KAlTe₂ (No. 140)
functional: r2SCAN
net moment: 0.00 μB/atom